First-principles data

When Te substituting for Se in a sheet of CoSe (1 in 18) is calculated with PET-OMat-S (machine-learned potential), the energy of substitution is 0.35 eV.
When the (010) surface plane of Mo1 Nb1 P3 Ta1 [Amm2] (d_slab = 6.5 Å) is calculated with DFT-PBEsol (remark: doubtful: the cells may differ in a second way, such as a distortion that only some of them made, so their differences needn't come from the stated change), the density of states within about 0.2 eV of the Fermi energy is 0.648 states/eV per atom.
When Hf1 O8 Ti1 V2 [Cmmm] is calculated with PBEsol+DMFT, the maximum long-time d-shell magnetic moment in the paramagnetic phase is 0.989 μB and the largest instantaneous d-shell moment m_inst is 1.539 μB.
When Pd2 Pt1 Te6 [P-3m1] is calculated with DFT-r2SCAN, the unit cell dimension a is 4.068 Å and the lattice constant c is 15.84 Å.
When a neutral C interstitial in Nb5Mo3 [P4/mmm] (32-atom cell) is calculated with DFT-PBEsol, the density of states within about 0.4 eV of the Fermi energy is 0.783 states/eV per atom.
We ran AM05 on I substituting for S (site 1 of 2) in Sc8P3S4O [R-3m] (1 in 8) and found that its density of states within about 0.4 eV of the Fermi energy is 0.435 states/eV per atom.
When Cd_{Mg} in Al1 Mg1 Rh2 [P4/mmm] (substitution level 1/8) is calculated with r2SCAN+SOC, the density of states within about 0.4 eV of the Fermi energy is 0.298 states/eV per atom.
We ran DFT-PBEsol on MgC2 [P42/mnm] and found that its computed Eg (direct) is 2.754 eV.
When the (110) surface plane of Cr3 V1 W2 [P4/mmm] (d_slab = 6.3 Å) is calculated with DFT-HSE06, the work function is 4.92 eV.
We ran DFT-PBEsol on the (0001) surface of MgMn2F6 [R-3] (10.1 Å film) and found that its conduction band minimum below the vacuum level is 3.37 eV.
When a neutral Se vacancy (next to 4 Ni) in PdNi5Se8 [I-4m2] (28-atom cell) is calculated with DFT-r2SCAN, the mean radial shift ⟨Δr⟩ of the defect's first neighbours (negative if inward) is 0.262 Å and the max. displacement of host atoms is 0.658 Å.
When the (11-20) surface plane of Al1 C1 Nb1 Zr1 [P-3m1] (d_slab = 8.0 Å) is calculated with DFT-PBEsol, the work function is 3.26 eV.
When Fe substituting for Ni in Ti4Ni2O [Fd-3m] (1 in 8) is calculated with r2SCAN+rVV10, the energy of substitution is 0.75 eV.
When Tl2Ga2S3Se [Pm] is calculated with DFT-r2SCAN, the V/N is 24.0 Å^3/atom.
We ran r2SCAN+D3(BJ)-ATM on Br substituting for S (4-fold site) in V3S4 [P63/m] (1 in 16) (remark: doubtful: it includes the strain energy of another functional's geometry) and found that its energy of substitution is 0.75 eV.
When the (110) surface plane of Cd1 Hg2 Te3 [F222] (d_slab = 6.0 Å) is calculated with DFT-PBEsol, the conduction band minimum below the vacuum level is 4.35 eV.
We ran DFT-PBEsol on the (110) surface plane of Ni1 Rh1 Y3 [P2_1/m] (d_slab = 13.7 Å) and found that its density of states within about 0.2 eV of the Fermi energy is 0.862 states/eV per atom.
We ran DFT-r2SCAN on C_{N} (site 3 of 6) in In3 N6 Sc2 Y1 [Pmm2] (substitution level 1/12) (remark: doubtful: the moment doesn't fit the electron count, so bands are partly filled on this k-mesh) and found that its net magnetic moment of the simulation cell (spin only) is 0.844 μB and its maximum site-projected spin moment is 0.344 μB.
When the (101) surface of Ba4AgIn [P4/mmm] (7.9 Å film) is calculated with DFT-r2SCAN, the work function is 2.37 eV.
We ran DFT-PBEsol on a film with its surfaces parallel to the (110) planes of Ag4 Au1 (approx. thickness: 9 Å, orientation: {210} (parent cubic basis)) and found that its unit cell dimension a is 4.073 Å, its unit-cell parameter b is 9.053 Å, its mean nearest-neighbor separation is 2.787 Å and its geometric thickness (center to center of the outermost atoms) is 7.873 Å.
When the (100) surface plane of Ge2 Ti3 [P4/mbm] (d_slab = 13.5 Å) is calculated with MACE-MPA-0 (machine-learned potential), the surface energy is 2.17 J/m².
When C_{i}^{0} in Ag1 Cu6 In1 [P-6m2] (pure-element reservoirs, 24-atom supercell) is calculated with SevenNet-l3i5 (machine-learned potential), the energy of formation is 3.21 eV.
When TaMo3Se8 [Pm] is calculated with GFN1-xTB (tight binding) (remark: doubtful: the average over energy may be far from the value at the Fermi level itself, and can even change the other way), the density of states within about 0.4 eV of the Fermi energy is 0.578 states/eV per atom.
When Cu1 Pt3 Sc2 Si4 [P-4m2] is calculated with DFT-r2SCAN, the unit cell dimension a is 3.898 Å and the lattice constant c is 10.45 Å.